First-principles data

Within r2SCAN, Cd4Hg2SeSTe4 (C222, No. 21) is found to have a reciprocal of the direction-averaged inverse hole effective mass of 0.108 mₑ, a GH of 14.64 GPa, a Young's modulus (Voigt–Reuss–Hill average) of 39.61 GPa, an E_mix (ref. Cd2HgSTe2 and Cd2HgSeTe2, both I-4m2) of -0.231 meV atom⁻¹, a Poisson's ratio (Hill) of 0.353 and a polycrystalline longitudinal elastic wave velocity vl of 3.204 km s⁻¹.

A sheet of Ge3S2I2 (C2/m) (1 layer) was studied in r2SCAN (remark: doubtful), where its reciprocal of the direction-averaged inverse hole effective mass equals 0.126 mₑ.

Ge4Se3Te (P21/m) was studied in rev-vdW-DF2, where its reciprocal of the direction-averaged inverse hole effective mass equals 0.392 mₑ.

Within HSE06, CsCrTe2 (R-3m, No. 166) is found to have a reciprocal of the direction-averaged inverse hole effective mass of 0.346 mₑ and a maximum atom-resolved spin moment of 3.531 Bohr magnetons.

In5GaTeSe5 (Cm) was studied in LDA (remark: doubtful: the gap is so narrow that the bands may be inverted), where its reciprocal of the direction-averaged inverse hole effective mass equals 0.093 mₑ.

Cu4TiTe4 (I-42m) was studied in optB88-vdW (remark: doubtful), where its reciprocal of the direction-averaged inverse hole effective mass equals 0.754 mₑ.

ordered Ga0.2Al0.8N (I-4, No. 82) was studied in LDA, where its reciprocal of the direction-averaged inverse hole effective mass equals 0.627 mₑ.

Within LDA, AsPN2F4 (Cm, No. 8) (remark: doubtful) is found to have a reciprocal of the direction-averaged inverse hole effective mass of 2.787 mₑ.

ordered In0.5Ga0.5S (P6_3mc, No. 186) was studied in r2SCAN+D3(BJ), where its reciprocal of the direction-averaged inverse hole effective mass equals 0.400 mₑ.

Within HSEsol, PbCl3 (Fm-3m, No. 225) is found to have a reciprocal of the direction-averaged inverse hole effective mass of 0.516 mₑ.

Within rVV10, a two-dimensional (2D) nanosheet of ScBi2SbTe6 (Pm, No. 6) (1 layer) is found to have a reciprocal of the direction-averaged inverse hole effective mass of 0.652 mₑ.

Li2TlAsSe4 (I-42m, No. 121) was studied in r2SCAN, where its reciprocal of the direction-averaged inverse hole effective mass equals 0.481 mₑ, its GH equals 12.79 GPa, its Young's modulus (Voigt–Reuss–Hill average) equals 32.99 GPa, its C11 equals 50.58 GPa, its C12 equals 27.00 GPa and its C13 equals 17.11 GPa.